Calculated properties

| Compound | Symmetry | System | Functional | Remark | Result |
|---|---|---|---|---|---|
| ZnTe | - | zinc-site aluminum, +1 charge state, 1 × 10²⁰ defects per cm³, excluding phonon scattering by free carriers | r²SCAN + T-matrix and Boltzmann transport | this method missed its lab check on dopants that give free carriers; the defect's scattering is probably a little low | mode-averaged phonon-defect scattering rate at ν = 0.5 THz 0.022 ns⁻¹; mode-averaged phonon-defect scattering rate at ν = 1 THz 0.52 ns⁻¹; mode-averaged phonon-defect scattering rate at ν = 1.5 THz 7.0 ns⁻¹; mode-averaged phonon-defect scattering rate at ν = 2 THz 29 ns⁻¹ |
| 3C-SiC | No. 216 | cobalt interstitial, -1 charge state, 1 × 10²⁰ defects per cm³, excluding phonon scattering by free carriers | r²SCAN + T-matrix and Boltzmann transport | this method missed its lab check on dopants that give free carriers; the defect's scattering is probably a little low | mode-averaged phonon-defect scattering rate at ν = 2 THz 0.47 ns⁻¹; mode-averaged phonon-defect scattering rate at ν = 3 THz 3.6 ns⁻¹; mode-averaged phonon-defect scattering rate at ν = 4 THz 24 ns⁻¹; mode-averaged phonon-defect scattering rate at ν = 6 THz 330 ns⁻¹; mode-averaged phonon-defect scattering rate at ν = 8 THz 82 ns⁻¹; mode-averaged phonon-defect scattering rate at ν = 12 THz 51 ns⁻¹ |
| GaN | - | gallium-site lithium, charge state 0, 2 unpaired spins, defect concentration 1e20 cm⁻³ | HSE06 (partly with r²SCAN force constants) + T-matrix and Boltzmann transport | the same calculation in r2SCAN missed its lab check; leaves out scattering by the defect's spin or reorientation; the change in the bonds probably reaches beyond the atoms calculated; from a small supercell, whose images affect the defect strongly; rough, as its distortion may be an artifact of one k-point | mode-averaged phonon-defect scattering rate at ν = 1 THz 0.39 ns⁻¹; mode-averaged phonon-defect scattering rate at ν = 1.5 THz 1.9 ns⁻¹; mode-averaged phonon-defect scattering rate at ν = 2 THz 5.8 ns⁻¹; mode-averaged phonon-defect scattering rate at ν = 3 THz 29 ns⁻¹; mode-averaged phonon-defect scattering rate at ν = 4 THz 91 ns⁻¹; mode-averaged phonon-defect scattering rate at ν = 6 THz 78 ns⁻¹ |
| alpha-Ga$_{2}$O$_{3}$ | No. 167 | nickel interstitial, 1 × 10^20 defects per cm^3, each with charge +2 and 2 unpaired electrons, no phonon scattering by free carriers | HSE06 (partly with r²SCAN force constants) + T-matrix and Boltzmann transport | the same calculation in r2SCAN missed its lab check on dopants that give free carriers; the defect's scattering is probably a little low; leaves out scattering by the defect's spin or reorientation | mode-averaged phonon-defect scattering rate at ν = 1.5 THz 5.2 ns⁻¹; mode-averaged phonon-defect scattering rate at ν = 2 THz 18 ns⁻¹; mode-averaged phonon-defect scattering rate at ν = 3 THz 140 ns⁻¹; mode-averaged phonon-defect scattering rate at ν = 4 THz 150 ns⁻¹; mode-averaged phonon-defect scattering rate at ν = 6 THz 140 ns⁻¹; mode-averaged phonon-defect scattering rate at ν = 8 THz 170 ns⁻¹ |